First-principles data

We ran r²SCAN+rVV10 on an isolated slab with 2 metal-atom layers built from bulk ferroelectric Pca21 Hf$_{0.5}$Zr$_{0.5}$O$_2$ in the (111) orientation (polar axis c, Hf and Zr in alternate planes, bare) (remark: not checked against measurements) and found that its average metal–oxygen bond distance for O bonded to 2 cations at the positively poled surface is 2.02 Å, its average Bader charge of 2-fold coordinated O on the positive polar surface is -1.28 e, its average metal–oxygen bond distance for O bonded to 3 cations at the positively poled surface is 2.16 Å, its average Bader charge of 3-fold coordinated O on the positive polar surface is -1.34 e, its average metal–oxygen bond distance for O bonded to 4 cations at the positively poled surface is 2.19 Å and its average Bader charge of 4-fold coordinated O on the positive polar surface is -1.34 e.